With GW (G₀W₀@PBEsol), we obtain for InAl₂P₃ (indium aluminum phosphide) (Pmm2, No. 25) (biaxially strained by -3.6% in the (010) plane) a theoretical smallest direct gap of 1.564 eV.